Computed values

formula & space group & case & method & remark & DOS within ~0.2 eV of E$_F$ [states/eV per atom] \\
\hline
TiPtSi2 & Pmn21 & (010) surface, 11.1 Å film & r2SCAN+SOC & - & 0.674 \\
cubic TaW$_2$Mo(1 1 0) surface & F-43m, No. 216 & d$_{slab}$ = 9.0 Å & PBEsol & doubtful & 0.669 \\